Computed values

low-density amorphous InGaZnO4 (5.53 g/cm³), Ga atom (neighbours O at 1.84, 1.84, 1.89, 1.98 and 2.15 Å; nearest metal Zn at 3.03 Å; 2.56 Å from the defect) at interstitial H (charge +1; as a hydroxyl; nearest metals Zn at 2.4 Å, Ga at 2.6 Å, Ga at 2.6 Å, In at 3.1 Å and Zn at 3.2 Å)
functional: r²SCAN ΔSCF
remark: not checked against measurements; a learned potential made the glass; without the cell's charged background, about 0.2 eV higher per unit of positive charge
EB(Ga 2p) − ⟨EB(Ga 2p, defect-free film)⟩: -0.07 eV